Computed values

| Compound | Space group | expt. | Theory | Remark | net magnetic moment μ [Bohr magnetons per atom] |
|---|---|---|---|---|---|
| ZnInGaTe4 | I-4 | - | r2SCAN+rVV10 | - | 0.00 |
| PtTl2 | I4/mcm | - | r2SCAN+rVV10 | - | 0.00 |
| Ag24MnSb7O32 | C2 | - | r2SCAN | the magnetic order is undecided | 0.06 |
| Dy3Se2 | R-3m | - | r2SCAN+rVV10 | 4f moments left out | 0.20 |
| titanium platinum carbide (Ti<sub>3</sub>PtC<sub>2</sub>) | P6<sub>3</sub>/mmc, #194 | - | r2SCAN | - | 0.00 |
| Cs<sub>6</sub>SI<sub>4</sub> | R-3c, #167 | - | r2SCAN+rVV10 | - | 0.00 |
| Mg5CdO6 | C2/m | - | r2SCAN+rVV10 | - | 0.00 |
| niobium zinc nitride (Nb<sub>3</sub>Zn<sub>3</sub>N) | Fd-3m, #227 | - | r2SCAN+rVV10 | - | 0.00 |
| Pt5Cu4 | I4/mmm | - | r2SCAN | - | 0.00 |
| YGeTe<sub>3</sub> | P2<sub>1</sub>/m, #11 | - | r2SCAN+rVV10 | - | 0.00 |
| K2Si2O5 | C2/c | - | r2SCAN | - | 0.00 |
| calcium niobium oxide (Ca<sub>2</sub>NbO<sub>4</sub>) | Pbam, #55 | - | r2SCAN+rVV10 | - | 0.00 |
| NbNiOs intermetallic | Amm2, #38 | - | r2SCAN | - | 0.00 |
| tin molybdenum oxide (Sn<sub>11</sub>MoO<sub>24</sub>) | Pmmm, #47 | - | r2SCAN | - | 0.00 |
| Ni2Ga3Ge | R3m | - | r2SCAN | - | 0.00 |
| Nb25S48 | Cm | - | r2SCAN | the magnetic order is undecided | 0.00 |
| Fe<sub>5</sub>Ni<sub>7</sub> intermetallic | P4/mmm, #123 | - | r2SCAN+rVV10 | - | 1.61 |
| Sn<sub>18</sub>Hf<sub>36</sub>SbP<sub>17</sub> | P-3m1, #164 | - | r2SCAN | - | 0.00 |
| BaW2O6(TeO3) | Pnma | - | HSEsol | - | 0.00 |
| Ho<sub>6</sub>NiBi<sub>2</sub> intermetallic | P-62m, #189 | - | r2SCAN | 4f moments left out | 0.44 |
| nickel platinum fluoride (NiPtF<sub>6</sub>) | R-3, #148 | saturation moment per atom = 0.136 μB (LiSbF6 type, 4.2 K, magnetization vs 1/H) | r2SCAN+rVV10 | - | 0.25 |
| HoRuGa3 | Pm-3m | - | r2SCAN+rVV10 | 4f moments left out | 0.00 |
| Sr7Mg16CuP16 | Cm | - | r2SCANh | - | 0.00 |
| Ir<sub>7</sub>Bi<sub>8</sub>SiO<sub>32</sub> | P1, #1 | - | r2SCANh | the magnetic order is undecided | 0.08 |